Calculated properties

Mo_Hf in cotunnite HfO2 (1 out of 8) was studied in r2SCAN, where its length of lattice vector a equals 5.521 Å, its unit-cell parameter b equals 3.321 Å, its lattice constant c equals 6.507 Å, its mean distance between the dopant and its 9 nearest neighbours equals 2.311 Å and its per-atom volume change ΔV/V0 equals 0.331 %.